First-principles data

cubic Sn7Co3 in Im-3m by AM05 => density of states within about 0.4 eV of the Fermi level 0.476 states/eV per atom
monoclinic HfCu2Rb2Te4 in C2/m, As-on-Te substitution (As(Te)) (3-fold site), with 12.5% arsenic by DFT (r2SCAN) (remark: doubtful) => density of states within about 0.4 eV of the Fermi level 0.226 states/eV per atom
Ba4SrB3N6 in Im-3m, Cs substituting for Ba, 1 in 8 by DFT (PBEsol) => density of states within about 0.4 eV of the Fermi level 0.400 states/eV per atom
tetragonal AlCuPt2 in P4/mmm by DFT (r2SCAN) => density of states within about 0.4 eV of the Fermi level 0.211 states/eV per atom
rhombohedral Ta4CaNa3N8 in R-3m by DFT (PBEsol) => density of states within about 0.4 eV of the Fermi level 0.186 states/eV per atom, energy of mixing from CaTaN2 and NaTaN2 in the R-3m structure -4.327 meV/atom
orthorhombic RhMg4Ca in Pmma, neutral O interstitial (O(i)), 48-atom host supercell by hybrid DFT (HSE06) => density of states within about 0.4 eV of the Fermi level 0.421 states/eV per atom
orthorhombic BiIn2Ti5 in Fmmm by HSE12 => density of states within about 0.4 eV of the Fermi level 0.498 states/eV per atom
rhombohedral Ti8C5 in R-3m by DFT (PBEsol) => density of states within about 0.4 eV of the Fermi level 0.503 states/eV per atom
rhombohedral Fe3Ru3V2 in R3m, Ti-on-vanadium substitution (Ti(V)) (14-fold site), 1-in-8 replacement by optPBE-vdW => density of states within about 0.4 eV of the Fermi level 0.871 states/eV per atom, spin polarisation near the Fermi level -6.01 %, net spin moment of the cell 35.4 μB, largest spin moment on one atom 2.840 μB
pyrite-type palladium diselenide by DFT (r2SCAN) => density of states within about 0.4 eV of the Fermi level 0.555 states/eV per atom
monoclinic In5Se6 in C2/m, Ga-on-In substitution (Ga(In)) (site 2 of 3), 1-in-15 replacement by hybrid DFT (HSE06) => density of states within about 0.4 eV of the Fermi level 0.192 states/eV per atom
hexagonal AlTa4C3 in P63/mmc, Cd-on-Al substitution (Cd(Al)), with 25% cadmium by HISS => density of states within about 0.4 eV of the Fermi level 0.232 states/eV per atom
tetragonal Mg5Si3 in I4/mcm, Pb-on-Si substitution (Pb(Si)) (5-fold site), with 16.7% lead by N12 => density of states within about 0.4 eV of the Fermi level 0.369 states/eV per atom
monoclinic Al8Ir2Ge in C2/m by DFT (PBEsol) => density of states within about 0.4 eV of the Fermi level 0.249 states/eV per atom, shear modulus (Hill average) 76.55 GPa, Young's modulus (Hill average) 192.6 GPa, Poisson's ratio (Hill average) 0.258
trigonal molybdenum mononitride in P3m1, Ge-on-Mo substitution (Ge(Mo)), 1-in-18 replacement by DFT (PBEsol) => density of states within about 0.4 eV of the Fermi level 0.507 states/eV per atom
Sn6CuAg5 in R-3 by DFT (PBEsol) => density of states within about 0.4 eV of the Fermi level 0.370 states/eV per atom, shear modulus (Hill average) 24.77 GPa, Young's modulus (Hill average) 67.10 GPa, highest zone-centre vibration of the computed cell 193.7 cm⁻¹, Poisson's ratio (Hill average) 0.355, longitudinal speed of sound in a polycrystal 3.630 km/s
tetragonal Al6CoLa in P4/mmm, Ge-on-Al substitution (Ge(Al)) (5-fold site), 1-in-24 replacement by hybrid DFT (HSE06) => density of states within about 0.4 eV of the Fermi level 0.273 states/eV per atom
monoclinic Pd4NiCo5Fe2 in Cm by hybrid DFT (HSE06) (remark: doubtful: the cells may be in different spin or electronic states, so their differences needn't come from the stated change) => density of states within about 0.4 eV of the Fermi level 0.314 states/eV per atom, spin polarisation near the Fermi level -35.91 %
Y8NSe3S3 in R-3m, neutral Y vacancy (5-fold site), 30-atom cell by DFT-LDA => density of states within about 0.4 eV of the Fermi level 0.433 states/eV per atom
orthorhombic Sn3AlZn4Ba2 in C222, Ni-on-Zn substitution (Ni(Zn)) (site 2 of 3), 1-in-12 replacement by SOGGA => density of states within about 0.4 eV of the Fermi level 0.366 states/eV per atom
α-VSr2O4 in I4/mmm, Ce-on-Sr substitution (Ce(Sr)), 1-in-10 replacement by DFT (PBEsol) => density of states within about 0.4 eV of the Fermi level 0.491 states/eV per atom, spin polarisation near the Fermi level 64.89 %, net spin moment of the cell 6.24 μB, largest spin moment on one atom 0.868 μB
monoclinic Mo2Si3C5 in Cm, neutral Si vacancy (V(Si)) (site 1 of 2), 30-atom host supercell by r2SCAN+SOC => density of states within about 0.4 eV of the Fermi level 0.361 states/eV per atom
trigonal MoV5 in P-3m1, Hf-on-vanadium substitution (Hf(V)) (site 1 of 3), 1-in-30 replacement by hybrid DFT (HSE06) => density of states within about 0.4 eV of the Fermi level 0.902 states/eV per atom
tetragonal Au4CaP2 in P42/mnm by hybrid DFT (HSE06) => density of states within about 0.4 eV of the Fermi level 0.147 states/eV per atom